Computed values

the reaction Si3H8* → SiH3SiHSiH3* + H* on Si-terminated NbSi2(10-12) precovered with 16.3 F per nm² (1.53 nm² cell) was studied in harmonic transition-state theory on RPBE//rev-vdW-DF2 (remark: the surface itself rearranges; the layer rearranges into a lower form than its reference; it may split as it lands; the layer has a lower arrangement that the search missed; counts from the reactant's rearranged layer; may include a further rebuilding of the surface; the reactant is unbound in this method, so this means little), where its log10(k_f/s⁻¹) at 200 °C equals -1.5, its log10(k_f/s⁻¹) at 300 °C equals 1.0 and its log10(k_f/s⁻¹) at 400 °C equals 2.7.
Within harmonic transition-state theory on r2SCAN+rVV10//rev-vdW-DF2, the surface reaction SiHBr2_ads → SiHBr_ads + Br_ads on single-crystal W(110) (remark: the same calculation in rev-vdW-DF2 missed its lab check on barriers) is found to have a log10(k_f/s⁻¹) at 200 °C of 12.2, a log10(k_f/s⁻¹) at 300 °C of 12.3, a log10(k_f/s⁻¹) at 400 °C of 12.3 and a lg(k_rev/s⁻¹) at 300 °C, site-normalised, unit coverages of 0.6.
the reaction Sc(Me-amd)Cp2* → Sc(Me-amd)(Cp)* + (Cp)* on Al/Sc-terminated Al3Sc(111) precovered with 3.4 C2H5 per nm² (2.03 nm² cell, Me-amd: N,N'-dimethylacetamidinate) was studied in harmonic transition-state theory on optB88-vdW//rev-vdW-DF2 (remark: the same calculation in rev-vdW-DF2 missed its lab check on clean surfaces' barriers; may be too fast, as any rise to the separated fragments isn't counted), where its log10(k_f/s⁻¹) at 200 °C equals -0.4, its log10(k_f/s⁻¹) at 300 °C equals 1.7 and its log10(k_f/s⁻¹) at 400 °C equals 3.2.
Within harmonic transition-state theory on optB88-vdW//rev-vdW-DF2, the reaction Ir(C2H4)(Cp)* → Ir(C2H4)* + (Cp)* on Ir(111) (remark: the same calculation in rev-vdW-DF2 missed its lab check on barriers; an adsorbate's ring lies on the surface, and has nearly left its metal) is found to have a log10(k_f/s⁻¹) at 200 °C of 9.5, a log10(k_f/s⁻¹) at 300 °C of 10.2 and a log10(k_f/s⁻¹) at 400 °C of 10.6.
Within harmonic transition-state theory on RPBE//rev-vdW-DF2, the reaction Ru(hfac)2(CO)2* → Ru(hfac)2(CO)* + CO* on Ru(0001) precovered with 13.2 Al per nm² (1.59 nm² cell, hfac: hexafluoroacetylacetonate) (remark: the surface itself rearranges; an adsorbed state may be short-lived; the search may have missed a lower arrangement of the layer; may be too fast, as any rise to the separated fragments isn't counted) is found to have a log10(k_f/s⁻¹) at 200 °C of 8.0, a log10(k_f/s⁻¹) at 300 °C of 8.8 and a log10(k_f/s⁻¹) at 400 °C of 9.3.
AlCl3* dissociation to AlCl2* + Cl* over Al-precovered, Al-terminated Al3Ti(110) (17.1 adatoms/nm²) (lateral cell area: 1.4 nm²) was studied in harmonic transition-state theory on RPBE//rev-vdW-DF2 (remark: the surface itself rearranges; may be too fast, as any rise to the separated fragments isn't counted), where its log10(k_f/s⁻¹) at 200 °C equals 11.6, its log10(k_f/s⁻¹) at 300 °C equals 11.8 and its log10(k_f/s⁻¹) at 400 °C equals 11.9.
Within harmonic transition-state theory on r2SCAN+rVV10//rev-vdW-DF2, the reaction Rh(acac)(cod)* → Rh(cyclo[CH2CH2CHCHCH2CHCHCH])(acac)* + H* on Rh(111) precovered with 11.4 Al per nm² (1.57 nm² cell, acac: acetylacetonate, cod: 1,5-cyclooctadiene) (remark: the same calculation in rev-vdW-DF2 missed its lab check on clean surfaces' barriers; a bond is so stretched that an adsorbate may be little more than its pieces; the layer has a lower arrangement that the search missed; the search may have missed a lower arrangement of the layer; the slab's lower magnetic state isn't used; may be too fast, as any rise to the separated fragments isn't counted) is found to have a log10(k_f/s⁻¹) at 200 °C of 0.0, a log10(k_f/s⁻¹) at 300 °C of 2.2 and a log10(k_f/s⁻¹) at 400 °C of 3.8.
the reaction Hf(NH)Br4* → HfBr4* + NH* on Hf/N-terminated HfN(100) was studied in harmonic transition-state theory on rev-vdW-DF2 (remark: this method missed its lab check on barriers; the saddle has no imaginary mode on a rigid slab; the barrier may be too low, as DFT didn't follow the whole path), where its log10(k_f/s⁻¹) at 200 °C equals -8.8, its log10(k_f/s⁻¹) at 300 °C equals -5.1, its log10(k_f/s⁻¹) at 400 °C equals -2.6 and its lg(k_rev/s⁻¹) at 300 °C, site-normalised, unit coverages equals 3.0.
Within harmonic transition-state theory on optB88-vdW//rev-vdW-DF2, decomposition of adsorbed CH3N(C)CH2CN(CH)CH3 to adsorbed CH3N(C)CH2CNCH3 and adsorbed CH on the Co(0001) surface (remark: the same calculation in rev-vdW-DF2 missed its lab check on barriers) is found to have a log10(k_f/s⁻¹) at 200 °C of 8.1, a log10(k_f/s⁻¹) at 300 °C of 9.0, a log10(k_f/s⁻¹) at 400 °C of 9.7 and a lg(k_rev/s⁻¹) at 300 °C, site-normalised, unit coverages of 0.2.
Within harmonic transition-state theory on RPBE//rev-vdW-DF2, the reaction Cu(acac)2* + H* → Cu(acac)* + Hacac* on Al-terminated θ-CuAl2(001) precovered with 16.4 H per nm² (1.83 nm² cell, Hacac: acetylacetone (enol), acac: acetylacetonate) (remark: the surface itself rearranges; the layer rearranges into a higher form than its reference, and a lower one may exist; may include a further rebuilding of the surface; only an estimate, as no saddle converged; may be too fast, as any rise to the separated fragments isn't counted; further bonds break past the saddle) is found to have a log₁₀(k_1/s⁻¹), forward step, per site with θ = 1 for each adsorbed reactant, T = 200 °C of -5.9, a log₁₀(k_1/s⁻¹), forward step, per site with θ = 1 for each adsorbed reactant, T = 300 °C of -2.5 and a log₁₀(k_1/s⁻¹), forward step, per site with θ = 1 for each adsorbed reactant, T = 400 °C of -0.1.
Within harmonic transition-state theory on optB88-vdW//rev-vdW-DF2, the reaction MoCp2Cl2* + O* → Mo(cyclo[CCHCHCHCH])CpCl2* + OH* on Mo(110) precovered with 9.1 O per nm² (1.75 nm² cell) (remark: the same calculation in rev-vdW-DF2 missed its lab check on clean surfaces' barriers; the barrier may be far too high, as the path may not begin at the reactant's lowest pose; may be too fast, as any rise to the separated fragments isn't counted) is found to have a log₁₀(k_1/s⁻¹), forward step, per site with θ = 1 for each adsorbed reactant, T = 200 °C of -4.0, a log₁₀(k_1/s⁻¹), forward step, per site with θ = 1 for each adsorbed reactant, T = 300 °C of -1.0 and a log₁₀(k_1/s⁻¹), forward step, per site with θ = 1 for each adsorbed reactant, T = 400 °C of 1.2.
the reaction Ni(dmap)2* → Ni(CH3N(CH3)CH2C(CH3)O)(dmap)* + H* on Al/Ni-terminated NiAl(110) precovered with 2.4 CH3 per nm² (1.64 nm² cell, dmap: 1-dimethylamino-2-propoxide) was studied in harmonic transition-state theory on optB88-vdW//rev-vdW-DF2 (remark: the same calculation in rev-vdW-DF2 missed its lab check on clean surfaces' barriers; may be too fast, as any rise to the separated fragments isn't counted), where its log10(k_f/s⁻¹) at 200 °C equals -0.6, its log10(k_f/s⁻¹) at 300 °C equals 1.8 and its log10(k_f/s⁻¹) at 400 °C equals 3.5.
the reaction IrF6* + Al* → IrF5* + AlF* on Al/Ir-terminated IrAl(110) precovered with 3.9 Al per nm² (lateral cell area: 1.02 nm²) was studied in harmonic transition-state theory on RPBE//rev-vdW-DF2 (remark: an adsorbed state may be short-lived; it may split as it lands; the saddle is mainly another motion than the bond's breaking; may be too fast, as any rise to the separated fragments isn't counted; further bonds break past the saddle), where its log₁₀(k_1/s⁻¹), forward step, per site with θ = 1 for each adsorbed reactant, T = 200 °C equals 9.0, its log₁₀(k_1/s⁻¹), forward step, per site with θ = 1 for each adsorbed reactant, T = 300 °C equals 9.6 and its log₁₀(k_1/s⁻¹), forward step, per site with θ = 1 for each adsorbed reactant, T = 400 °C equals 10.1.
Within harmonic transition-state theory on optB88-vdW//rev-vdW-DF2, the reaction AlH(N(CH3)2)* → AlH* + N(CH3)2* on Al/Cu-terminated η2-CuAl(001) (axes b < c < a) (remark: the same calculation in rev-vdW-DF2 missed its lab check on barriers) is found to have a log10(k_f/s⁻¹) at 200 °C of 2.3, a log10(k_f/s⁻¹) at 300 °C of 4.2, a log10(k_f/s⁻¹) at 400 °C of 5.5 and a lg(k_rev/s⁻¹) at 300 °C, site-normalised, unit coverages of 6.7.
Within harmonic transition-state theory on r2SCAN+rVV10//rev-vdW-DF2, the reaction Ta(CH3)3Cl2* → Ta(CH3)2Cl2* + CH3* on Al-terminated Al3Ta(110) precovered with 7.2 CH3 per nm² (lateral cell area: 1.4 nm²) (remark: the same calculation in rev-vdW-DF2 missed its lab check on clean surfaces' barriers; the layer has a lower arrangement that the search missed; the barrier may be too high, as the path starts above the reactants' lowest state; the layer rearranges into a higher form than its reference, and a lower one may exist; a lower path may have been missed; only an estimate, as no saddle converged; may be too fast, as any rise to the separated fragments isn't counted; DFT didn't follow the whole path) is found to have a log10(k_f/s⁻¹) at 200 °C of -2.7, a log10(k_f/s⁻¹) at 300 °C of 0.0, a log10(k_f/s⁻¹) at 400 °C of 1.9 and a log10 of the probability of reaction per impinging gas molecule at 300 °C, provided the layer does not block it of -13.7.
Within harmonic transition-state theory on optB88-vdW//rev-vdW-DF2, the reaction Mo((CH3)3CN)2(N(CH3)2)2* → Mo(CH3C(CH2)(CH3)N)((CH3)3CN)(N(CH3)2)2* + H* on Si-terminated tetragonal MoSi2(112) precovered with 3.6 I per nm² (lateral cell area: 1.65 nm²) (remark: the same calculation in rev-vdW-DF2 missed its lab check on clean surfaces' barriers; the barrier may be too high, as the path starts above the reactants' lowest state; may be too fast, as any rise to the separated fragments isn't counted) is found to have a log10(k_f/s⁻¹) at 200 °C of -7.6, a log10(k_f/s⁻¹) at 300 °C of -4.0 and a log10(k_f/s⁻¹) at 400 °C of -1.4.
AlH(CH3)2* → AlH(CH3)* + CH3* on PF3-precovered (3.0 nm⁻²) Al/Rh-terminated RhAl(110) (lateral cell area: 1.01 nm²) was studied in harmonic transition-state theory on rev-vdW-DF2 (remark: this method missed its lab check on clean surfaces' barriers; the layer rearranges into a higher form than its reference, and a lower one may exist), where its log10(k_f/s⁻¹) at 200 °C equals 9.8, its log10(k_f/s⁻¹) at 300 °C equals 10.3, its log10(k_f/s⁻¹) at 400 °C equals 10.7 and its log10 of the probability of reaction per impinging gas molecule at 300 °C, provided the layer does not block it equals 0.0.
Within harmonic transition-state theory on rev-vdW-DF2, the elementary step Ti(C6H6)2* → Ti(C6H6)* + C6H6* over Si/Ti-terminated C54-TiSi2(131) with lattice axes ordered a < b < c (remark: this method missed its lab check on barriers; the saddle is mainly another motion than the bond's breaking) is found to have a log10(k_f/s⁻¹) at 200 °C of 6.2, a log10(k_f/s⁻¹) at 300 °C of 7.1, a log10(k_f/s⁻¹) at 400 °C of 7.8, a lg(k_rev/s⁻¹) at 300 °C, site-normalised, unit coverages of -9.2 and a log10 of the reaction probability per gas-surface collision at 300 °C of 0.0.
the reaction Hf(CH3O)(MeCp)2(CH3)* + H* → Hf(CH3O)(MeCp)2* + CH4* on Si-terminated HfSi(210) (axes b < c < a) was studied in harmonic transition-state theory on RPBE//rev-vdW-DF2, where its log₁₀(k_1/s⁻¹), forward step, per site with θ = 1 for each adsorbed reactant, T = 200 °C equals -0.7, its log₁₀(k_1/s⁻¹), forward step, per site with θ = 1 for each adsorbed reactant, T = 300 °C equals 2.0, its log₁₀(k_1/s⁻¹), forward step, per site with θ = 1 for each adsorbed reactant, T = 400 °C equals 3.9 and its lg(k_rev/s⁻¹) at 300 °C, site-normalised, unit coverages equals -7.7.
Within harmonic transition-state theory on optB88-vdW//rev-vdW-DF2, the decomposition of SiH3Cl* to SiH2Cl* + H* over silicon-terminated Mo3Si(110) with preadsorbed bromine (7.4 atoms/nm²) (lateral cell area: 1.35 nm²) (remark: the same calculation in rev-vdW-DF2 missed its lab check on clean surfaces' barriers; the layer rearranges into a higher form than its reference, and a lower one may exist) is found to have a log10(k_f/s⁻¹) at 200 °C of 0.2, a log10(k_f/s⁻¹) at 300 °C of 2.1, a log10(k_f/s⁻¹) at 400 °C of 3.4, a lg(k_rev/s⁻¹) at 300 °C, site-normalised, unit coverages of 9.9 and a log10 of the probability of reaction per impinging gas molecule at 300 °C, provided the layer does not block it of -10.0.
Within harmonic transition-state theory on rev-vdW-DF2, the elementary step CH3OH* → CH2OH* + H* at the Al/Ru-terminated (110) surface of RuAl (remark: this method missed its lab check on barriers) is found to have a log10(k_f/s⁻¹) at 200 °C of 6.6, a log10(k_f/s⁻¹) at 300 °C of 7.5, a log10(k_f/s⁻¹) at 400 °C of 8.2, a lg(k_rev/s⁻¹) at 300 °C, site-normalised, unit coverages of 5.0 and a log10 of the reaction probability per gas-surface collision at 300 °C of -2.9.
Within harmonic transition-state theory on optB88-vdW//rev-vdW-DF2, PtF2* + H* → PtF* + HF* on Pt(111) (remark: the same calculation in rev-vdW-DF2 missed its lab check on barriers; the path may rise further; only an estimate, as no saddle converged) is found to have a log₁₀(k_1/s⁻¹), forward step, per site with θ = 1 for each adsorbed reactant, T = 200 °C of 11.2, a log₁₀(k_1/s⁻¹), forward step, per site with θ = 1 for each adsorbed reactant, T = 300 °C of 11.6, a log₁₀(k_1/s⁻¹), forward step, per site with θ = 1 for each adsorbed reactant, T = 400 °C of 11.8 and a lg(k_rev/s⁻¹) at 300 °C, site-normalised, unit coverages of 4.9.
the reaction CHNH* → CH* + NH* on Al-terminated Ni2Al3(10-11) was studied in harmonic transition-state theory on rev-vdW-DF2 (remark: this method missed its lab check on barriers), where its log10(k_f/s⁻¹) at 200 °C equals -0.6, its log10(k_f/s⁻¹) at 300 °C equals 2.0, its log10(k_f/s⁻¹) at 400 °C equals 3.8 and its lg(k_rev/s⁻¹) at 300 °C, site-normalised, unit coverages equals -10.2.
Within harmonic transition-state theory on r2SCAN+rVV10//rev-vdW-DF2, cleavage of SiH3Cl* into SiH2Cl* + H* on a CoSi2(111) slab terminated by Si and pre-covered by 3.6 CO per nm² (lateral cell area: 1.12 nm²) (remark: the same calculation in rev-vdW-DF2 missed its lab check on clean surfaces' barriers; DFT didn't follow the whole path) is found to have a log10(k_f/s⁻¹) at 200 °C of 4.2, a log10(k_f/s⁻¹) at 300 °C of 5.5, a log10(k_f/s⁻¹) at 400 °C of 6.5, a lg(k_rev/s⁻¹) at 300 °C, site-normalised, unit coverages of 1.4 and a log10 of the probability of reaction per impinging gas molecule at 300 °C, provided the layer does not block it of -6.5.